We ran r2SCAN+rVV10 on Cs2MnPo2S6 (space group P63/mcm) and found that its ΔHf is -0.7 eV atom⁻¹.